DFT results

We ran DFT (LDA) on a Be-on-Si substitution in cobalt aluminum silicide (Co2AlSi2) (P-3m1, #164) (25% Be) and found that its density of states within about 0.4 eV of the Fermi level is 0.567 states/eV per atom.

We ran rVV10 on neutral antisite Ti on the W sublattice in titanium tungsten niobium selenide (TiW2NbSe8) (P-6m2, #187) (36-atom cell) and found that its density of states within about 0.4 eV of the Fermi level is 0.524 states/eV per atom.

We ran BEEF-vdW on Ge1 Si6 Sn5 (Cm, #8) and found that its density of states within about 0.4 eV of the Fermi level is 0.115 states/eV per atom.

We ran r2SCAN-L on a Mn-on-vanadium substitution (site 1 of 3) in V3Cr4 intermetallic (R3m, #160) (1 in 12) and found that its density of states within about 0.4 eV of the Fermi level is 0.771 states/eV per atom.

When a neutral vacancy on the vanadium sublattice in V6PdAl intermetallic (Pm-3, #200) (32-atom cell) is calculated with MS-PBEl, the density of states within about 0.4 eV of the Fermi level is 1.194 states/eV per atom.

We ran DFT (r2SCAN) on Ge1 Hf4 Si3 Ti2 (Cm, #8) and found that its density of states within about 0.4 eV of the Fermi level is 0.596 states/eV per atom and its energy of mixing from Hf2TiSi2 and Hf2TiGe2 in the C2/m structure is 11.70 meV/atom.

We ran r2SCAN+D3(BJ) on V3Mo2Rh (P4/mmm) and found that its density of states within about 0.4 eV of the Fermi level is 0.829 states/eV per atom.

When a Cd-on-In substitution in Mg6RhIn2 intermetallic (P31m, #157) (1 in 12) is calculated with HSE12 (remark: doubtful), the density of states within about 0.4 eV of the Fermi level is 0.298 states/eV per atom.